At the LAK on r2SCAN geometries level, a Zn atom (bonded to 4 O; 3.46 Å from the defect) at an O vacancy (charge 0; the missing O was bonded to 4 Zn; nearest metals Zn at 1.3 Å, Zn at 1.7 Å, Zn at 1.8 Å, Zn at 2.9 Å and Zn at 3.5 Å) in Ga-Zn-O in the amorphous phase (Ga:Zn at. ratio 1:5) (remark: such values missed their lab check; a learned potential made the glass) shows a ⁶⁷Zn quadrupole coupling constant (C_Q) of 12.8 MHz.
At the HSE06 on r2SCAN geometries level, a Zn atom (bonded to 4 O; 3.97 Å from the defect) at interstitial H (charge -1; as H on metal; nearest metals Ga at 1.5 Å, Ga at 2.6 Å, Zn at 2.9 Å, Zn at 3.0 Å and Ga at 3.1 Å) in amorphous Ga-Zn oxide (Ga:Zn = 1:2) (remark: such values missed their lab check; a learned potential made the glass; usually not the lowest form at this charge; includes a lasting rearrangement of the glass) shows a ⁶⁷Zn quadrupole coupling constant (C_Q) of 35.7 MHz.
At the DFT (r2SCAN) level, a Zn atom (bonded to 4 O; 3.89 Å from the defect) at two interstitial H from a split H2 (charge 0; as one H on metal and a hydroxyl; the metals nearest to either H are Zn at 1.6 Å, Zn at 2.4 Å, Zn at 2.5 Å, In at 2.6 Å and In at 2.7 Å) in amorphous In-Zn oxide (In:Zn = 1:5) (remark: such values missed their lab check; a learned potential made the glass; includes a lasting rearrangement of the glass; the sign means little, as η is near 1) shows a ⁶⁷Zn quadrupole coupling constant (C_Q) of 12.2 MHz and an asymmetry parameter of the nuclear quadrupole interaction of 0.91.
At the DFT (r2SCAN) level, a Zn atom (bonded to 4 O; 3.72 Å from the defect) at an O vacancy holding one H (charge +1; as H on metal; the missing O was bonded to 2 In and 2 Zn; nearest metals Zn at 2.0 Å, In at 2.1 Å, In at 2.4 Å, Zn at 2.5 Å and Zn at 3.5 Å) in amorphous indium gallium zinc oxide with an atomic ratio of In:Ga:Zn = 2:1:3 (remark: such values missed their lab check; a learned potential made the glass) shows a ⁶⁷Zn quadrupole coupling constant (C_Q) of 19.0 MHz and an asymmetry parameter of the nuclear quadrupole interaction of 0.62.